clean Si(111)-2×2 with adatoms, band of the Si-H stretch of SiH bonded to four Si (one mode per cell) at the reacting site after the step SiH4(g) → SiH3* + H* (at an adatom and the nearest rest atom (bare Si and bare Si)), 1.5 nm² supercell by r²SCAN+rVV10 (remark: not checked against measurements; this method's intensities are noisy on Si and Ge, and weak ones by twofold or more; the product may have lower forms) -> IR intensity per cell with the field normal to the surface 52 km/mol
amorphous SiO2 with a surface OH density of 4.1 nm⁻², band of the bend of OH bonded to Si (mixed with the Si-O stretch of OH bonded to Si; the lower in wavenumber of 2 such; one mode per cell) at the reacting site before the step O-H* + O-SiCl3* → (O)2SiCl2* + HCl (earlier: SiCl4 binds at O-H and loses Cl as HCl), 1.5 nm² supercell by rev-vdW-DF2 (remark: not checked against measurements; one small patch, and a learned potential made the glass) -> IR intensity per cell with the field normal to the surface 130 km/mol